Computed values

HSE06 predicts that O vacancy near the amorphous HfO<sub>2</sub>/amorphous InGaZn<sub>4</sub>O<sub>7</sub> interface (at a depth of 6.7 Å in amorphous InGaZn<sub>4</sub>O<sub>7</sub> from interface 1, with 2 Ga and 1 Zn nearest neighbors) (remark: one site in one model; one charge is only metastable; not converged with the cell's size; a lower structure may be missing; this method missed its lab check; includes rebonding) has a Franck–Condon (vertical) transition level from charge +1 to +2, above E<sub>v</sub> of a-InGaZn<sub>4</sub>O<sub>7</sub> of 1.04 eV, an E<sub>rel</sub> (q: +1 → +2, after the vertical transition) of 3.10 eV and a mass-weighted atomic displacement on charge capture or emission, ΔQ (+2/+1) of 13.4 amu^½ Å.